DFT results

a Si vacancy near the interface of SiO2 on Si0.75Ge0.25(110) strained to Si, 6.7 Å into the Si0.75Ge0.25 from interface 1, at a site bonded to 2 Ge + 2 Si by r2SCAN meta-GGA (remark: one site in one model; shallow levels aren't counted) => lowest-energy charge state with the Fermi level at the Si0.75Ge0.25 valence band edge 0.00 e, stable charge q at the Si0.75Ge0.25 conduction-band edge Fermi level position -1 e